Al<sub>2</sub>WTi<sub>2</sub> (space group C2/m)
functional: DFT-PBEsol
theoretical electronic band gap: 0.00 eV

CaPbSn2Te4 (space group Imma), Imma order with 62% unlike pairs
functional: HSE03
theoretical electronic band gap: 0.44 eV